With r²SCAN+rVV10, we obtain for Sb2Se3 in P21/c a layer electron affinity of 3.69 eV, a layer thickness between outermost nuclei of 2.99 Å, a layer spacing in the crystal of 5.12 Å and a shortest contact between layers of 3.43 Å. With r²SCAN+rVV10, we obtain for BiSe2 in C2/m a layer electron affinity of 3.57 eV, a layer thickness between outermost nuclei of 2.84 Å, a layer spacing in the crystal of 5.47 Å and a shortest contact between layers of 3.26 Å. Calculations on SrBi2Ta2O9 in Cmc2_1 with r²SCAN+rVV10 yield a layer electron affinity of 2.17 eV, a layer thickness between outermost nuclei of 12.51 Å, a layer spacing in the crystal of 15.00 Å and a shortest contact between layers of 2.87 Å. Calculations on C14H10CdO6 in P2/c with r²SCAN+rVV10 yield a layer electron affinity of 1.74 eV, a layer thickness between outermost nuclei of 8.13 Å, a layer spacing in the crystal of 6.39 Å and a shortest contact between layers of 1.71 Å. Calculations on NpSnBr6 in C2/m with r²SCAN+rVV10 yield a layer electron affinity of 5.49 eV, a layer thickness between outermost nuclei of 3.84 Å, a layer spacing in the crystal of 5.78 Å and a shortest contact between layers of 3.86 Å. Calculations on SrBi2Te4 in R-3m with r²SCAN+rVV10 yield a layer electron affinity of 4.33 eV, a layer thickness between outermost nuclei of 11.45 Å, a layer strain when freed of -0.4 %, a layer spacing in the crystal of 14.39 Å and a shortest contact between layers of 3.94 Å. With r²SCAN+rVV10, we obtain for PdGeSe4 in P2/m a layer electron affinity of 5.25 eV, a layer thickness between outermost nuclei of 2.90 Å, a layer spacing in the crystal of 5.96 Å and a shortest contact between layers of 3.70 Å. With r²SCAN+rVV10, we obtain for CaSnS2 in P21/m a layer electron affinity of 3.21 eV, a layer thickness between outermost nuclei of 8.43 Å, a layer spacing in the crystal of 11.37 Å and a shortest contact between layers of 3.17 Å. With r²SCAN+U+rVV10, we obtain for NiTa2F12 in P-1 a layer electron affinity of 4.38 eV, a layer net moment of 2 μB per formula unit, a layer thickness between outermost nuclei of 7.42 Å, a layer spacing in the crystal of 8.25 Å and a shortest contact between layers of 2.79 Å. Calculations on PbCd3Cl8 in R-3m with r²SCAN+rVV10 yield a layer electron affinity of 3.67 eV, a layer thickness between outermost nuclei of 2.96 Å, a layer strain when freed of -0.6 %, a layer spacing in the crystal of 5.77 Å and a shortest contact between layers of 3.57 Å. Calculations on YBr2Cl in C2/m with r²SCAN+rVV10 yield a layer electron affinity of 3.30 eV, a layer thickness between outermost nuclei of 3.21 Å, a layer spacing in the crystal of 6.30 Å and a shortest contact between layers of 3.87 Å. With r²SCAN+rVV10, we obtain for Sn2As2Te5 in P-3m1 a layer electron affinity of 4.32 eV, a layer thickness between outermost nuclei of 14.35 Å, a layer strain when freed of -0.7 %, a layer spacing in the crystal of 17.03 Å and a shortest contact between layers of 3.69 Å. Calculations on BeBrF in P21/c with r²SCAN+rVV10 yield a layer electron affinity of 1.32 eV, a layer thickness between outermost nuclei of 4.35 Å, a layer spacing in the crystal of 6.90 Å and a shortest contact between layers of 3.88 Å. With r²SCAN+rVV10, we obtain for In2S3 in P-3m1 a layer electron affinity of 5.79 eV, a layer thickness between outermost nuclei of 6.01 Å, a layer strain when freed of -0.2 %, a layer spacing in the crystal of 9.06 Å and a shortest contact between layers of 3.77 Å. Calculations on C2H7GdO8S in P-1 with r²SCAN+rVV10 yield a layer electron affinity of 2.22 eV, a layer net moment of 7 μB per formula unit, a layer thickness between outermost nuclei of 7.39 Å, a layer spacing in the crystal of 7.89 Å and a shortest contact between layers of 1.72 Å. Calculations on CaSO4·2H2O in C2/c with r²SCAN+rVV10 yield a layer electron affinity of 1.13 eV, a layer thickness between outermost nuclei of 6.70 Å, a layer spacing in the crystal of 7.63 Å and a shortest contact between layers of 1.84 Å.